| Crystal | Case | Theory | Net spin on all the Li atoms [electrons] | Net spin on all the Mg atoms [electrons] | Net spin on all the O atoms [electrons] | Net spin on all the Ti atoms [electrons] |
|---|---|---|---|---|---|---|
| rocksalt MgO | nearest-neighbor Li_Mg–Ti_Mg pair, q = 0, S = 1/2, approximate Cs symmetry | DD-PBE0 on HSE06 geometries | 0.00 | 0.01 | 0.10 | 0.90 |